First-principles data

formula & space group & case & theory & remark & ionization potential (IP) [eV] \\
\hline
GaCuGeTe$_{4}$(101) slab & I$\bar{4}$ & Te termination above Cu, from the bulk band edges & r2SCAN+rVV10 & - & 5.28 \\
cubic double perovskite GaSr$_{2}$SbO$_{6}$(100) slab & - & GaSbO$_{4}$ termination above Sr$_{2}$O$_{2}$, from the bulk band edges & DFT-r2SCAN & - & 6.10 \\
Cu$_{2}$BiO$_{4}$(110) slab & I4$_{1}$/a & half a layer of Bi termination above O, from the bulk band edges & DFT-r2SCAN & - & 5.26 \\
LaCN$_{2}$F(100) slab & Cmcm & LaCN$_{2}$F termination above LaCN$_{2}$F, from the bulk band edges & DFT-r2SCAN & - & 4.97 \\
CuAu-ordered AlInAs$_{2}$(112) slab & - & As termination above InAl, from the bulk band edges & r2SCAN+rVV10 & - & 5.26 \\
Pt$_{2}$PdCaO$_{6}$(021) slab & Cmmm & 2 O termination above O, from the bulk band edges & DFT-HSE06 & - & 5.98 \\
cryolite-type GaNa$_{3}$F$_{6}$(10$\bar{1}$) slab & - & F termination above F, F and Na, from the bulk band edges & DFT-r2SCAN & - & 9.29 \\
monoclinic CsHSO4 & - & (010) surface, terminated by a half layer of O over O, from the bulk band edges & DFT-r2SCAN & - & 7.41 \\
ReOF$_{4}$(100) slab & C2/c & half a layer of F termination above F, 2 F, Re, OF, Re and OF, from the bulk band edges & DFT-HSE06 & - & 8.61 \\
Be$_{5}$Te$_{3}$Se$_{2}$(001) slab & I$\bar{4}$m2 & half a layer of Be termination above Se, Be and Te, from the bulk band edges & DFT-r2SCAN & - & 5.39 \\
In$_{2}$Ba$_{2}$O$_{5}$(10$\bar{1}$) slab & C2/c & Ba$_{2}$O$_{2}$ termination above In$_{2}$O$_{3}$, from the bulk band edges & DFT-HSE06 & - & 3.97 \\
AlY$_{3}$O$_{6}$(110) slab & Cmc2$_{1}$ & O termination above Y, O and Al, from the bulk band edges & DFT-HSE06 & - & 6.14 \\
MnLaSbO(110) slab & P4/nmm & half a layer of MnO termination above LaSb, from the bulk band edges & DFT-HSE06 & - & 4.06 \\
DyNiBi & F-43m & (100) surface, ending in Ni over DyBi, from the bulk band edges & DFT-HSE06 & 4f levels left out & 3.71 \\
AuBaSeF(110) slab & Cmme & half a layer of Au termination above BaSeF, from the bulk band edges & DFT-r2SCAN & - & 4.22 \\
Na$_{2}$KBN$_{2}$(110) slab & I4/mmm & half a layer of Na termination above KBN$_{2}$, from the bulk band edges & DFT-HSE06 & - & 2.32 \\
Cr$_{2}$SrK$_{2}$O$_{8}$(01$\bar{1}$5) slab & R$\bar{3}$m & O termination above 2 O, from the bulk band edges & DFT-r2SCAN & - & 7.20 \\
Sc$_{2}$O$_{2}$Te(103) slab & I4/mmm & O termination above Sc$_{2}$Te, from the bulk band edges & DFT-r2SCAN & - & 4.28 \\
YP$_{3}$O$_{9}$(10$\bar{1}$) slab & P2$_{1}$/m & 2 O termination above 2 O, from the bulk band edges & DFT-r2SCAN & - & 8.75 \\
MgCdTe2 & R3m & (01-18) surface, ending in MgCdTe2 over MgCdTe2, from the bulk band edges & DFT-HSE06 & - & 5.99 \\
IrInSr$_{2}$O$_{6}$ double perovskite(011) slab & - & O termination above Sr, from the bulk band edges & DFT-HSE06 & - & 5.39 \\
Nb$_{2}$O$_{3}$(10$\bar{1}$1) slab & R$\bar{3}$ & O termination above O and 2 Nb, from the bulk band edges & DFT-r2SCAN & - & 3.93 \\
GaAgGeO$_{4}$(110) slab & I$\bar{4}$ & O termination above AgGa, from the bulk band edges & DFT-HSE06 & - & 8.02 \\
α-Ga4GeO8 & C2/m & (20-1) surface, ending in O over Ga, from the bulk band edges & DFT-r2SCAN & - & 9.17 \\